DFT results

We ran r²SCAN on the (1 0 0) surface of cubic Hg₄Pt (Im-3m) (outermost layer a half-occupied layer of Pt, subsurface 4 Hg) and found that its electron work function is 4.41 eV.
When the (10-10) surface of hexagonal CuNi₃ (P-6m2) (outermost layer NiCu, subsurface 2 Ni) is calculated with r²SCAN, the electron work function is 4.82 eV.
We ran r²SCAN on the (0 1 0) surface of orthorhombic Ca₂PdPtSn₄ (Amm2) (outermost layer Ca₂PdPtSn₄, subsurface Ca₂PdPtSn₄) and found that its electron work function is 3.93 eV.
When the (1 0 1) surface of orthorhombic Sc₂Te (Pnma) (outermost layer Te, subsurface Sc and Te) is calculated with r²SCAN, the electron work function is 3.18 eV.
When the (0001) surface of hexagonal CaHgPb (P6₃/mmc) (outermost layer Ca, subsurface HgPb) is calculated with r²SCAN, the electron work function is 2.34 eV.
We ran r²SCAN on the (131) surface of Y6P5Se (C2/m) (ending in Y6P5Se over Y6P5Se) and found that its electron work function is 3.35 eV.
We ran r²SCAN on the (0 1 0) surface of orthorhombic Ba₂PtSr (Pnna) (outermost layer Sr, subsurface Ba) and found that its electron work function is 2.44 eV.
When the (0 0 1) surface of monoclinic Eu₃NbO₆ (P2₁/c) (outermost layer O, subsurface 2 Eu) is calculated with r²SCAN, the electron work function is 1.70 eV.
We ran r²SCAN on the (110) surface of ZrRuRhAl (F-43m) (ending in ZrRuRhAl over ZrRuRhAl) and found that its electron work function is 4.21 eV.
We ran r²SCAN on the (010) surface of Pr2Tl (Pmmn) (ending in Pr over Pr2Tl2) and found that its electron work function is 2.64 eV.
We ran r2SCAN+rVV10 on the (1 0 1) surface of tetragonal SbTbZr (I4/mmm) (outermost layer Sb, subsurface Zr) and found that its electron work function is 4.26 eV.
When the (1 1 2) surface of tetragonal FeNi₄S₄ (I-42m) (outermost layer Fe, subsurface 4 S) is calculated with r²SCAN, the electron work function is 4.38 eV.
When the (0 0 1) surface of tetragonal AuNbPd₆ (P4/mmm) (outermost layer 2 Pd, subsurface NbPd) is calculated with r²SCAN, the electron work function is 4.51 eV.
When the (1 3 1) surface of orthorhombic CoPd₅ (Cmmm) (outermost layer CoPd₅, subsurface CoPd₅) is calculated with r²SCAN, the electron work function is 5.00 eV.
We ran r²SCAN on the (0 0 1) surface of monoclinic Mo₅Ta (C2/m) (outermost layer Mo, subsurface Mo, Mo, Mo and Ta) and found that its electron work function is 3.88 eV.
We ran r²SCAN on the (1 0 1) surface of tetragonal As₂Ba₃Cr₂O₅Sc₂ (I4/mmm) (outermost layer As, subsurface Cr) and found that its electron work function is 2.79 eV.
We ran r²SCAN on the (1 1 2) surface of tetragonal Al₂CaGa₂ (I4/mmm) (outermost layer Ga, subsurface CaAl₂) and found that its electron work function is 3.97 eV.
We ran r2SCAN+rVV10 on the (10-1) surface of Bi4As3S (Pm) (ending in AsS over 2 Bi) and found that its electron work function is 4.00 eV.
We ran r²SCAN on the (1 1 0) surface of orthorhombic Ni₅Pt₃ (Cmmm) (outermost layer a half-occupied layer of Ni, subsurface NiPt) and found that its electron work function is 4.61 eV.
When the (1 1 1) surface of cubic InNTi₃ (Pm-3m) (outermost layer N, subsurface Ti₃In) is calculated with r²SCAN, the electron work function is 4.78 eV.
We ran r²SCAN on the (0001) surface of Cu4Ti7S16 (R3m) (ending in half a plane of Cu over Cu, 4 S, 3 Ti, 4 S and Cu) and found that its electron work function is 5.01 eV.
We ran r²SCAN on the (0001) surface of rhombohedral C₄NSc₈ (R-3m) (outermost layer a half-occupied layer of N, subsurface 3 Sc) and found that its electron work function is 4.04 eV.
We ran r²SCAN on the (1 0 1) surface of tetragonal AsCrPd₅ (P4/mmm) (outermost layer Pd, subsurface Pd and CrAs) and found that its electron work function is 4.58 eV.
When the (0001) surface of rhombohedral GaO₂Pt (R-3m) (outermost layer O, subsurface Ga) is calculated with r²SCAN, the electron work function is 8.71 eV.
When the (1 1 1) surface of cubic Al₁₈Mg₃V₂ (Fd-3m) (outermost layer 3 Al, subsurface Mg₃V) is calculated with r²SCAN, the electron work function is 4.18 eV.
We ran r²SCAN on the (1 0 0) surface of tetragonal ordered Hf₀.₂Zr₀.₈Zn (P4/mmm) (outermost layer HfZr₄, subsurface 5 Zn) and found that its electron work function is 4.05 eV.
We ran r2SCAN+rVV10 on the (001) surface of La6SiSe3S2 (C2/m) (ending in half a plane of S over La, Se, La and Si) and found that its electron work function is 3.00 eV.
We ran r²SCAN on the (0001) surface of WB4 (P63/mmc) (ending in B over B and W) and found that its electron work function is 4.87 eV.
We ran r2SCAN+rVV10 on the (1 0 1) surface of tetragonal AgCuIn₂Se₄ (I-42m) (outermost layer Se, subsurface In) and found that its electron work function is 5.70 eV.
We ran r²SCAN on the (100) surface of L12 Ni3Sn (Pm-3m) (ending in 2 Ni over NiSn) and found that its electron work function is 4.76 eV.
When the (0001) surface of HfAuGa (P-6m2) (ending in Hf over Au) is calculated with r²SCAN, the electron work function is 3.30 eV.
We ran r2SCAN+rVV10 on the (100) surface of Ag3TiSe4 (P-43m) (ending in Ag over 2 Se) and found that its electron work function is 4.25 eV.